Computed values

TlAg2ReBr8 [P2/m]
functional: r²SCAN+rVV10 shifted to the HSE06 gap
calculated E_onset − E_g: 0.01 eV
direct optical absorption onset E_onset at 10 μm⁻¹: 0.65 eV
direct absorption coefficient at 589 nm: 15 per μm
photovoltaic efficiency limit of a 0.5 μm film from direct optical transitions: 18.2 %

Fe2VS3 [P21/m]
functional: r²SCAN+rVV10 shifted to the HSE06 gap
calculated E_onset − E_g: 0.02 eV
direct optical absorption onset E_onset at 10 μm⁻¹: 1.17 eV
direct absorption coefficient at 589 nm: 34 per μm
photovoltaic efficiency limit of a 0.5 μm film from direct optical transitions: 28.6 %

Rh2UO6 [P42/mnm]
functional: r²SCAN shifted to the HSE06 gap
calculated E_onset − E_g: 0.19 eV
direct optical absorption onset E_onset at 10 μm⁻¹: 2.57 eV
direct absorption coefficient at 589 nm: 0.00 per μm
photovoltaic efficiency limit of a 0.5 μm film from direct optical transitions: 15.7 %

BaLaInSe4 [P21/m]
functional: r²SCAN+rVV10 shifted to the HSE06 gap
calculated E_onset − E_g: 0.85 eV
direct optical absorption onset E_onset at 10 μm⁻¹: 3.27 eV
direct absorption coefficient at 589 nm: 0.00 per μm
photovoltaic efficiency limit of a 0.5 μm film from direct optical transitions: 6.5 %

Zr2TiPd4Sb4 [I-42m]
functional: r²SCAN shifted to the HSE06 gap
calculated E_onset − E_g: 0.65 eV
direct optical absorption onset E_onset at 10 μm⁻¹: 1.63 eV
direct absorption coefficient at 589 nm: 59 per μm
photovoltaic efficiency limit of a 0.5 μm film from direct optical transitions: 15.1 %

K2MnZr2Se6 [C2/m]
functional: r²SCAN+rVV10 shifted to the HSE06 gap
calculated E_onset − E_g: 0.17 eV
direct optical absorption onset E_onset at 10 μm⁻¹: 2.20 eV
direct absorption coefficient at 589 nm: 4.7 per μm
photovoltaic efficiency limit of a 0.5 μm film from direct optical transitions: 22.1 %

Cs2NiAuO4 [Fdd2]
functional: r²SCAN+U+rVV10 shifted to the HSE06 gap
calculated E_onset − E_g: 0.59 eV
direct optical absorption onset E_onset at 10 μm⁻¹: 3.31 eV
direct absorption coefficient at 589 nm: 0.00 per μm
photovoltaic efficiency limit of a 0.5 μm film from direct optical transitions: 5.0 %

CuC32N8Cl16 [C2/m]
functional: r²SCAN+rVV10 shifted to the HSE06 gap
calculated E_onset − E_g: 0.15 eV
direct optical absorption onset E_onset at 10 μm⁻¹: 1.39 eV
direct absorption coefficient at 589 nm: 2.0 per μm
photovoltaic efficiency limit of a 0.5 μm film from direct optical transitions: 25.4 %

NpH2Br [R-3m]
functional: r²SCAN+rVV10 shifted to the HSE06 gap
calculated E_onset − E_g: 0.07 eV
direct optical absorption onset E_onset at 10 μm⁻¹: 2.79 eV
direct absorption coefficient at 589 nm: 0.00 per μm
photovoltaic efficiency limit of a 0.5 μm film from direct optical transitions: 7.7 %

Yb2HfH8 [Imm2]
functional: r²SCAN shifted to the HSE06 gap
calculated E_onset − E_g: 0.41 eV
direct optical absorption onset E_onset at 10 μm⁻¹: 1.60 eV
direct absorption coefficient at 589 nm: 53 per μm
photovoltaic efficiency limit of a 0.5 μm film from direct optical transitions: 20.7 %

CsRbAt2O6 [Pm]
functional: r²SCAN shifted to the HSE06 gap + SOC
calculated E_onset − E_g: 0.00 eV
direct optical absorption onset E_onset at 10 μm⁻¹: 3.02 eV
direct absorption coefficient at 589 nm: 2.9 per μm
photovoltaic efficiency limit of a 0.5 μm film from direct optical transitions: 24.6 %

NaIn2CrCl6 [P21/c]
functional: r²SCAN+U+rVV10 shifted to the HSE06 gap
calculated E_onset − E_g: 0.28 eV
direct optical absorption onset E_onset at 10 μm⁻¹: 4.14 eV
direct absorption coefficient at 589 nm: 0.00 per μm
photovoltaic efficiency limit of a 0.5 μm film from direct optical transitions: 5.5 %

K2Tc3Se6 [C2/c]
functional: r²SCAN shifted to the HSE06 gap
calculated E_onset − E_g: 0.18 eV
direct optical absorption onset E_onset at 10 μm⁻¹: 2.14 eV
direct absorption coefficient at 589 nm: 8.5 per μm
photovoltaic efficiency limit of a 0.5 μm film from direct optical transitions: 24.5 %

Fr3KTe2 [P-4m2]
functional: r²SCAN+rVV10 shifted to the HSE06 gap
calculated E_onset − E_g: 0.60 eV
direct optical absorption onset E_onset at 10 μm⁻¹: 3.32 eV
direct absorption coefficient at 589 nm: 0.00 per μm
photovoltaic efficiency limit of a 0.5 μm film from direct optical transitions: 7.0 %

CsAuUS3 [Cmcm]
functional: r²SCAN+rVV10 shifted to the HSE06 gap
calculated E_onset − E_g: 0.12 eV
direct optical absorption onset E_onset at 10 μm⁻¹: 2.51 eV
direct absorption coefficient at 589 nm: 0.00 per μm
photovoltaic efficiency limit of a 0.5 μm film from direct optical transitions: 11.7 %

Co3CrO8 [Cc]
functional: r²SCAN+U shifted to the HSE06 gap
calculated E_onset − E_g: 0.07 eV
direct optical absorption onset E_onset at 10 μm⁻¹: 1.76 eV
direct absorption coefficient at 589 nm: 14 per μm
photovoltaic efficiency limit of a 0.5 μm film from direct optical transitions: 27.2 %

Pm2TbIn3Se6 [C2/m]
functional: r²SCAN+rVV10 shifted to the HSE06 gap
remark: 4f levels left out
calculated E_onset − E_g: 0.99 eV
direct optical absorption onset E_onset at 10 μm⁻¹: 2.84 eV
direct absorption coefficient at 589 nm: 2.3 per μm
photovoltaic efficiency limit of a 0.5 μm film from direct optical transitions: 9.2 %

Ra2SbI [R-3m]
functional: r²SCAN+rVV10 shifted to the HSE06 gap
calculated E_onset − E_g: 0.02 eV
direct optical absorption onset E_onset at 10 μm⁻¹: 2.21 eV
direct absorption coefficient at 589 nm: 8.3 per μm
photovoltaic efficiency limit of a 0.5 μm film from direct optical transitions: 28.5 %

Sr3ZnON2 [P4/mmm]
functional: r²SCAN shifted to the HSE06 gap
calculated E_onset − E_g: 0.44 eV
direct optical absorption onset E_onset at 10 μm⁻¹: 2.76 eV
direct absorption coefficient at 589 nm: 0.018 per μm
photovoltaic efficiency limit of a 0.5 μm film from direct optical transitions: 13.0 %

Sr2PbSnSe4 [P2/m]
functional: r²SCAN+rVV10 shifted to the HSE06 gap
calculated E_onset − E_g: 0.46 eV
direct optical absorption onset E_onset at 10 μm⁻¹: 2.96 eV
direct absorption coefficient at 589 nm: 0.68 per μm
photovoltaic efficiency limit of a 0.5 μm film from direct optical transitions: 17.3 %

K2SrCd2S4 [C2/m]
functional: r²SCAN+rVV10 shifted to the HSE06 gap
calculated E_onset − E_g: 0.23 eV
direct optical absorption onset E_onset at 10 μm⁻¹: 3.96 eV
direct absorption coefficient at 589 nm: 0.00 per μm
photovoltaic efficiency limit of a 0.5 μm film from direct optical transitions: 7.1 %

Fe(SeO3)2 [P21/c]
functional: r²SCAN+U shifted to the HSE06 gap
calculated E_onset − E_g: 0.24 eV
direct optical absorption onset E_onset at 10 μm⁻¹: 1.44 eV
direct absorption coefficient at 589 nm: 16 per μm
photovoltaic efficiency limit of a 0.5 μm film from direct optical transitions: 26.0 %

Tl3I2Br [Immm]
functional: r²SCAN+rVV10 shifted to the HSE06 gap
calculated E_onset − E_g: 0.09 eV
direct optical absorption onset E_onset at 10 μm⁻¹: 3.49 eV
direct absorption coefficient at 589 nm: 0.00 per μm
photovoltaic efficiency limit of a 0.5 μm film from direct optical transitions: 8.9 %

RbSrVSe4 [P21/m]
functional: r²SCAN+rVV10 shifted to the HSE06 gap
calculated E_onset − E_g: 0.27 eV
direct optical absorption onset E_onset at 10 μm⁻¹: 2.27 eV
direct absorption coefficient at 589 nm: 0.38 per μm
photovoltaic efficiency limit of a 0.5 μm film from direct optical transitions: 17.5 %